wurtzite GaN in P63mc, Si on Ga's site next to interstitial N, charge +1, Cs symmetry, atom: the defect's N, with 1 N, 1 Si and 1 Ga as neighbours; r2SCAN; ω_E (stiffest axis, all other atoms clamped): 1013 cm^-1; middle principal Einstein frequency of the atom with the rest of the lattice held fixed: 755 cm^-1; lowest principal Einstein frequency of the atom with the rest of the lattice held fixed: 286 cm^-1
Si, tellurium-sulfur pair (Te_Si–S_Si), charge 0, C3v symmetry, atom: the defect's S, with 3 Si as neighbours; HSE06 at r2SCAN's lattice; Einstein wavenumber ν̃_E in the stiffest direction with the remaining atoms held fixed (supercell of 64 sites, one k-point): 278 cm^-1